We ran r2SCAN+rVV10 on lanthanum platinum borocarbide (LaPt2B2C) (space group I4/mmm, tetragonal) and found that its total magnetic moment per atom is 0.00 μB per atom. We ran r²SCAN on Sr2Bi2O2Te3 (space group C2/m) and found that its total magnetic moment per atom is 0.00 μB per atom. We ran r²SCAN on Ba2BiSbO6 (space group R-3, rhombohedral) and found that its total magnetic moment per atom is 0.00 μB per atom. We ran r²SCAN on Sc3NiAl3Ge2 (space group P-62m, hexagonal) and found that its total magnetic moment per atom is 0.00 μB per atom. We ran r²SCAN on Ga2Se5 (space group I4/m, tetragonal) and found that its total magnetic moment per atom is 0.00 μB per atom. We ran r2SCAN+rVV10 on calcium fluoride (CaF2) (space group Fm-3m, cubic) and found that its total magnetic moment per atom is 0.00 μB per atom. We ran r2SCAN+rVV10 on PdTeI (space group P4_2/mmc, tetragonal) and found that its total magnetic moment per atom is 0.00 μB per atom. We ran GGA-PBEsol on MgIr2 (space group P6_3/mmc, hexagonal) and found that its total magnetic moment per atom is 0.00 μB per atom. When MnFeSi2 (space group P2_1, monoclinic) is calculated with OFR2, the total magnetic moment per atom is 0.25 μB per atom. When Y4As3 (space group I-43d, cubic) is calculated with r2SCAN+D4 (remark: the magnetic order is undecided), the total magnetic moment per atom is 0.29 μB per atom. When Sr2Ir2In (space group C2/c, monoclinic) is calculated with r²SCAN, the total magnetic moment per atom is 0.00 μB per atom. When Dy2TeS2 (space group Immm, orthorhombic) is calculated with HSE (remark: 4f moments left out), the total magnetic moment per atom is 0.00 μB per atom. When cubic barium stannate is calculated with r2SCANh, the total magnetic moment per atom is 0.00 μB per atom. We ran r²SCAN on ordered SrZr0.25Ti0.75O3 (space group I4mm, tetragonal) and found that its total magnetic moment per atom is 0.00 μB per atom. When Ti3Mo2 (space group I4/mmm, tetragonal) is calculated with r2SCAN+rVV10 (remark: the magnetic order is undecided), the total magnetic moment per atom is 0.12 μB per atom. We ran r2SCAN+U on PdCrTiO6 (space group P4_2nm, tetragonal) and found that its total magnetic moment per atom is 0.22 μB per atom. When Nb2Te (space group P4/nmm) is calculated with rev-vdW-DF2, the total magnetic moment per atom is 0.00 μB per atom. We ran HSE on half-Heusler ErNiBi (space group F-43m) (remark: 4f moments left out) and found that its total magnetic moment per atom is 0.00 μB per atom. We ran r2SCANh on AgCu2SbS4 (space group Pmn2_1, orthorhombic) and found that its total magnetic moment per atom is 0.00 μB per atom. When Sr3CuFe2O8 (space group Pmm2, orthorhombic) is calculated with r2SCAN+U, the total magnetic moment per atom is 0.00 μB per atom. When MgRh6P4 (space group P-6m2) is calculated with r²SCAN, the total magnetic moment per atom is 0.00 μB per atom. We ran r²SCAN on Na3Zn2SbO6 (space group C2/m, monoclinic) and found that its total magnetic moment per atom is 0.00 μB per atom. When ZnAl2S4 (space group P-3m1) is calculated with HSE06+D3, the total magnetic moment per atom is 0.00 μB per atom. We ran r²SCAN on Zr4Co7Si6 (space group Im-3m, cubic) and found that its total magnetic moment per atom is 0.05 μB per atom.